First-principles data

Q: What does HSE06 give for the point defect Os_Hf in monoclinic HfO₂ (P2₁/c) (N↑ − N↓ equivalent to 0 μB at q = -2 and 1 μB at q = -3) (remark: a lower electronic state was found; one charge is never the lowest (negative U); such energies were too low in their lab check)?
A: The vertical photoionization energy (electron release from charge -3) is 2.84 eV.

Q: What does r2SCAN give for Au on Si's site in 4H-SiC (P63mc) (on the hexagonal site of Si, net spin 1 μB at charge -2 and 0 μB at charge -3) (remark: such energies were too low in their lab check)?
A: The vertical photoionization energy (electron release from charge -3) is 0.49 eV, the vertical emission energy if radiative (hole capture at charge -3) is 2.11 eV and the vertical photoionization energy (hole release from charge -2) is 2.59 eV.